First-principles data

* Ca₂O₆PbTi (space group Fm3̄m): WC E_f -2.5 eV atom⁻¹
* rhombohedral GeSe (space group R3m): rev-vdW-DF2 E_f -0.3 eV atom⁻¹ [measured: GeSe (Pnma): formation enthalpy -50.3 kJ/mol (298.15 K, fluorine combustion calorimetry)]
* K4AgCl5 (space group Immm): PW91 E_f -1.9 eV atom⁻¹
* MoSeTe (space group P3m1): LDA (remark: doubtful: it includes the strain energy of another functional's geometry) E_f -0.5 eV atom⁻¹
* HgPb₂Se₃ (space group Immm): PBE E_f -0.4 eV atom⁻¹
* RuSe2 (space group P-3m1): PBE+D3(BJ) E_f -0.2 eV atom⁻¹ [measured: RuSe2 (Pa-3): formation enthalpy -170.55 kJ/mol]
* Bi₂GeS₂Te₂ (space group Cm): PBEsol E_f -0.1 eV atom⁻¹
* rh-In₂O₃: LAK (remark: doubtful: it includes the strain energy of another functional's geometry) E_f -2.0 eV atom⁻¹ [measured: formation enthalpy -925.92 kJ/mol, or -1.9193 eV/atom (α, 298 K)]
* BaSrZr2O6 (space group Pmm2): PBEsol E_f -3.4 eV atom⁻¹
* AlAuB₇Ru₃ (space group Pm): PBEsol E_f -0.1 eV atom⁻¹
* ordered In₀.₆₂₅Ga₀.₃₇₅Se₀.₇₅S₀.₂₅ (space group P3m1): LDA (remark: doubtful: it includes the strain energy of another functional's geometry) E_f -0.5 eV atom⁻¹
* O₃PbTe (space group P2₁/m): r²SCAN (remark: doubtful: it includes the strain energy of another functional's geometry) E_f -1.2 eV atom⁻¹
* As₃GaY₂ (space group P6̄m2): PET-MAD-S 1.6 (machine-learned potential) E_f -1.0 eV atom⁻¹
* C₂NbPb (space group P3̄m1): PET-OMAD-S (machine-learned potential) E_f 0.8 eV atom⁻¹
* AlAs₃Mn₂ (space group P6̄m2): PBE (remark: doubtful: it includes the strain energy of another functional's geometry) E_f -0.1 eV atom⁻¹
* Zr3N2 (space group R-3m): SevenNet-l3i5 (machine-learned potential) E_f -1.4 eV atom⁻¹
* HfN₆Ti₅ (space group P6̄m2): PBE E_f -1.6 eV atom⁻¹
* C₇Co₂Sc₅ (space group Cmmm): PBE E_f -0.3 eV atom⁻¹
* O₆ScTiY₂ (space group I4/m): PBE E_f -3.2 eV atom⁻¹
* MoNbS₃Se (space group P3m1): PBE+D3(BJ) E_f -1.0 eV atom⁻¹
* B₂TaTi (space group R3̄m): PBEsol E_f -0.5 eV atom⁻¹
* ordered Hf₀.₅Ti₀.₅Si₂N₄ (space group Pm): PBEsol E_f -1.2 eV atom⁻¹
* Nd2ZnO4 (space group I4/mmm): PBE E_f -2.6 eV atom⁻¹
* Sn3Si4C5Ge2 (space group Cm): PBE+SOC (remark: doubtful: it includes the strain energy of another functional's geometry) E_f 0.4 eV atom⁻¹